DFT results

## CN, (010)-cut slab, ca. 11 Å thick, outermost carbon exchanged for germanium
PBEsol results
density of states within about 0.2 eV of the Fermi level: 0.186 states/eV per atom

## Ta2RuSi2 (space group C2/m)
r2SCAN results
density of states within about 0.2 eV of the Fermi level: 0.398 states/eV per atom

## BaRuZnP (space group P4/nmm, No. 129), (100) surface plane, film thickness 5.9 Å
BEEF-vdW results
density of states within about 0.2 eV of the Fermi level: 0.672 states/eV per atom

## Pt2NiCu3, (001)-cut slab, slab thickness of about 11 Å, indexed in the ordered cell, Cu atoms nearest the surface replaced with Co
r2SCAN results
remark: doubtful
density of states within about 0.2 eV of the Fermi level: 0.831 states/eV per atom
spin polarisation near the Fermi level: -49.25 %

## In2PSb (space group Amm2), (110) surface, 3.6 Å film
HSE06 results
density of states within about 0.2 eV of the Fermi level: 0.271 states/eV per atom

## NiCu3 (space group I4/mmm, No. 139)
PBEsol results
density of states within about 0.2 eV of the Fermi level: 0.365 states/eV per atom

## PtNi8 (space group I4/mmm, No. 139), (101) surface plane, film thickness 12.8 Å
r2SCAN results
density of states within about 0.2 eV of the Fermi level: 1.166 states/eV per atom
spin polarisation near the Fermi level: -71.12 %
largest spin moment on one atom: 0.939 μB

## HfTaMn2 (space group P4/mmm, No. 123), (110) surface plane, film thickness 8.7 Å
LDA results
density of states within about 0.2 eV of the Fermi level: 1.079 states/eV per atom
spin polarisation near the Fermi level: -27.81 %
largest spin moment on one atom: 1.455 μB

## NbRu3Ni2Al4 (space group Amm2, No. 38), (010) surface plane, film thickness 4.2 Å
PBEsol results
remark: doubtful
density of states within about 0.2 eV of the Fermi level: 0.801 states/eV per atom

## CoNi5 (space group P-6m2, No. 187)
HSE06 results
density of states within about 0.2 eV of the Fermi level: 0.453 states/eV per atom
spin polarisation near the Fermi level: -55.02 %
largest spin moment on one atom: 2.131 μB

## RhSb, (001)-cut slab, ca. 10 Å thick, outermost antimony exchanged for bismuth
PBEsol results
density of states within about 0.2 eV of the Fermi level: 0.409 states/eV per atom

## LaPdGe2Si (space group I4mm, No. 107), (100) surface plane, film thickness 6.7 Å
rev-vdW-DF2 results
density of states within about 0.2 eV of the Fermi level: 0.613 states/eV per atom